DFT results

- amorphous AlOF model, ligand transfer F* + CCl4 → Cl* + CFCl3, which hands Cl to a top Al atom (originally bonded to 4 F and 2 O), 1.39 nm² slab cell: HSE06-D3(BJ)//r2SCAN+rVV10 (remark: r2SCAN+rVV10 missed its lab check on barriers; a higher saddle may lie on the way; includes a rearrangement after desorption; one site of one small amorphous model; the starting site has a lower form) overall barrier including desorption (largest rise from any state to a later one) 1.36 eV